- MgTi2O4 (R3m), N substituting for O (site 4 of 4), 1 in 16: PBEsol ΔE$_{sub}$ 2.32 eV